## Cd4Mg2S3Se3 (P3m1), neutral selenium vacancy (VSe) (next to 1 Cd and 3 Mg), 48-atom cell, chemical potentials of the pure elements
optB86b-vdW results
remark: doubtful: it includes the strain energy of another functional's geometry
formation enthalpy: 3.27 eV

## CuAu3Hf2 (P4mm), (110) surface, 9.8 Å thick film
r2SCAN+rVV10 results
specific surface energy: 1.53 J/m^2

## Sr3TaGa2O9 (P-3m1), neutral Ga vacancy, 30-atom cell
HSE06 results
DOS within ~0.4 eV of EF: 0.484 states/eV per atom

## Sn2SrSe3 (P-3m1)
r²SCAN results
length of lattice vector a: 4.337 Å
lattice parameter c: 10.63 Å

## NiCo3La2Si4 (P-4m2), neutral cobalt vacancy (VCo) (site 1 of 3), supercell of 30 atoms
r²SCAN results
remark: doubtful
mean outward displacement of first-shell atoms from the defect site: -0.055 Å
displacement d_max of the most displaced host atom: 0.080 Å

## tetracobalt nitride (Co4N) (Pm-3m), cadmium-for-cobalt substitution (CdCo) (12-fold site), 1/32 substitution
r²SCAN results
DOS within ~0.4 eV of EF: 0.842 states/eV per atom
spin polarization around the Fermi energy: -78.07 %
highest spin magnetic moment among all atomic sites: 2.147 μB

## Sn2InMg7 (I4/mmm), neutral magnesium on the tin site (MgSn), supercell of 30 atoms
HSE06 results
DOS within ~0.4 eV of EF: 0.258 states/eV per atom

## AlIrRuZr (F-43m)
SG4 results
average volume per atom: 15.3 Å3/atom

## FeTaB4 (P6/mmm)
r2SCAN-L results
DOS within ~0.2 eV of EF: 0.355 states/eV per atom

## Pd3Sr2 (Cmce)
r²SCAN results
formation energy per atom: -0.65 eV/atom

## Ru7Rh5 (P3m1)
HSE06 results
remark: doubtful: the cells may be in different spin or electronic states, so their differences needn't come from the stated change
DOS within ~0.4 eV of EF: 0.812 states/eV per atom

## Ba4Rb3CsAs2Sb2 (I4mm)
PET-OMat-S (machine-learned potential) results
average volume per atom: 49.3 Å3/atom

## ZrHfY2N4 (P2/m)
PBEsol results
DOS within ~0.4 eV of EF: 0.225 states/eV per atom

## Ca7Pd2Au2 (Imm2)
r²SCAN results
formation energy per atom: -0.62 eV/atom

## Ag3MnSe4 (I-42m), rhenium-for-manganese substitution (ReMn), 1/4 substitution
r2SCAN+rVV10 results
DOS within ~0.4 eV of EF: 0.452 states/eV per atom
spin polarization around the Fermi energy: 45.53 %
total spin moment ms of the cell: 8.133 μB
highest spin magnetic moment among all atomic sites: 3.748 μB

## PtGe2 (Pnnm), (110) surface, 12.7 Å film
HSE06 results
DOS within ~0.4 eV of EF: 0.263 states/eV per atom

## HfCu2P2 (P-3m1), (11-20) surface, 9.4 Å thick film
r²SCAN results
remark: doubtful
workfunction: 4.36 eV

## HgP2 (P43212), (001) surface, 9.8 Å film
r²SCAN results
remark: doubtful: it includes the strain energy of another functional's geometry
specific surface energy: 0.40 J/m^2

## 1T-silicon ditelluride
MN12-L results
DOS within ~0.4 eV of EF: 0.330 states/eV per atom

## IrSc2Mg (Fm-3m), manganese-for-scandium substitution (MnSc), 1/16 substitution
SevenNet-0 (machine-learned potential) results
ΔE_sub: 1.00 eV

## strontium aluminum niobate (Sr2AlNbO6) (I4/m), neutral aluminum vacancy (VAl), 40-atom cell, chemical potentials of the pure elements
PBEsol results
formation enthalpy: 12.73 eV

## InZrSc (I4mm), (100) surface, 4.9 Å thick film
LDA results
DOS within ~0.2 eV of EF: 1.418 states/eV per atom

## PtTi, (110)-cut slab, roughly 8 angstroms thick
HISS results
computed E_gap: 0.00 eV

## lutetium oxyselenide (Lu2O2Se) (P-3m1), (11-20) surface, 5.6 Å thick film
r²SCAN results
specific surface energy: 1.30 J/m^2